Crystal & Space group & Method & Remark & Result \\
\hline
SrCaTi2N4 & No. 99 & r2SCAN & signs depend on the cell's orientation & d15 -21.0 pC/N; d31 -0.7 pC/N; d33 1.3 pC/N \\
Sc4O4S3 & Amm2 & r2SCAN & signs depend on the cell's orientation & d15 -24.4 pC/N; d24 -62.3 pC/N; d31 -1.5 pC/N; d32 -0.1 pC/N; d33 0.2 pC/N \\
Cd2TeSe & No. 156 & r2SCAN+rVV10 and r2SCAN & signs depend on the cell's orientation & d15 10.3 pC/N; d22 -3.5 pC/N; d31 2.9 pC/N; d33 -5.7 pC/N \\
V3W(PO4)6 & P1 & r2SCAN+U and HSE06 & signs depend on the cell's orientation & d11 3.6 pC/N; d12 -1.0 pC/N; d13 0.7 pC/N; d14 -0.8 pC/N; d15 -0.1 pC/N; d16 0.6 pC/N \\